Computed values

| Crystal | Space group | Case | Method | Remark | Specific surface energy [J m⁻²] |
|---|---|---|---|---|---|
| Sr6BiAl(BO3)6 | R-3 | (4-3-11) surface | r2SCAN meta-GGA | - | 1.06 |
| MnOs3 | P63/mmc | (10-11) facet | r2SCAN meta-GGA | - | 3.18 |
| B1 BaTe | - | (100) facet | r2SCAN+rVV10 | - | 0.38 |
| Y4Cd3In | R-3m | (01-12) surface | r2SCAN meta-GGA | - | 1.16 |
| Nb4GaC2 | Cmcm | (023) facet | r2SCAN meta-GGA | - | 2.40 |
| YSc2O4 | Cmcm | (130) facet | r2SCAN meta-GGA | - | 1.18 |
| L12 TaRh3 | Pm-3m | (111) facet | r2SCAN meta-GGA | - | 2.61 |
| CdSnSbP | I212121 | (001) facet | r2SCAN+rVV10 | - | 0.58 |
| SrCoRuO5 | C2/c | (13-4) facet | r2SCAN meta-GGA | perhaps lowered by a distortion | 1.06 |
| Zr2Ga | I4/mcm | (112) facet | r2SCAN meta-GGA | - | 1.81 |
| Ti3IrO | Cmcm | (130) facet | r2SCAN meta-GGA | - | 1.90 |
| LaMg3H8 | Pm-3m | (221) facet | r2SCAN meta-GGA | perhaps lowered by a distortion | 0.36 |
| Be2SnGeP4 | I-4 | (112) facet | r2SCAN meta-GGA | may be polar | 1.12 |
| Ti3NbAl2 | P-3m1 | (10-10) facet | r2SCAN meta-GGA | - | 2.33 |
| Fe2Co2Al | R-3m | (01-18) facet | r2SCAN meta-GGA | - | 2.60 |
| Nb8Mn | I4/mmm | (100) facet | r2SCAN meta-GGA | - | 2.53 |
| Ti6Ge5 | Ibam | (001) surface | r2SCAN meta-GGA | - | 1.69 |
| Ti4Sn | P21/m | (21-1) surface | r2SCAN meta-GGA | - | 1.74 |
| Sn5S6 | P-1 | (10-1) facet | r2SCAN meta-GGA | - | 0.17 |
| Ba3AlSb3 | Cmce | (100) facet | r2SCAN meta-GGA | - | 0.34 |
| Y2O2(O2) | C2/m | (001) facet | GGA-PBEsol | - | 1.02 |
| Zr3WN6 | Ia-3 | (111) facet | r2SCAN meta-GGA | - | 1.19 |
| MgHgSn2P4 | I-4 | (001) facet | r2SCAN meta-GGA | - | 0.72 |
| LaTh2Si6 | I41/amd | (116) surface | r2SCAN meta-GGA | - | 0.84 |
| α-MnAs | P63/mmc | (10-10) surface | r2SCAN meta-GGA | - | 0.88 |
| Pd3Ge | I4/mcm | (100) facet | r2SCAN meta-GGA | - | 1.48 |
| Ca3Mg2Ni13 | R-3m | (10-17) facet | r2SCAN meta-GGA | - | 1.56 |
| Gd2CdSe4 | Fd-3m | (310) facet | r2SCAN+rVV10 | - | 0.73 |
| Tc2FeGa3 | P4/mmm | (110) facet | r2SCAN meta-GGA | - | 1.02 |
| FeCoB2 | Pmn21 | (120) facet | r2SCAN meta-GGA | - | 2.07 |
| La2Co2O3S2 | I4/mmm | (105) facet | r2SCAN meta-GGA | may be polar | 0.86 |
| ErCuIn | P-62m | (0001) facet | r2SCAN meta-GGA | - | 1.39 |